First-principles data

NbS2Cl2 (space group C2/m, No. 12), using the r2SCAN-rVV10 relaxed structure | r²SCAN0 | calculated least direct gap 3.32 eV
Ba3NiTa2O9 (space group P-3m1, No. 164) | PBE+U | calculated least direct gap 3.57 eV
CdGeP2 chalcopyrite, single point on the r2SCAN geometry | r²SCANh | calculated least direct gap 1.74 eV; vs experiment: band gap 1.8 eV (chalcopyrite, 298 K)
Ba2In2Se5 (space group Pbca, No. 61), using the r2SCAN-rVV10 relaxed structure | hybrid DFT (HSE06) | calculated least direct gap 2.36 eV